PBEsol predicts that rhombohedral Sc2Rh3In2 intermetallic (space group R-3m) has an elastic stiffness constant C33 of 211.7 GPa, an elastic stiffness constant C44 of 38.27 GPa, a Poisson's ratio (Hill) of 0.344, a polycrystalline longitudinal sound velocity of 4.764 km s⁻¹, a vt (polycrystal) of 2.321 km s⁻¹ and a ΘD (elastic) of 296.9 K.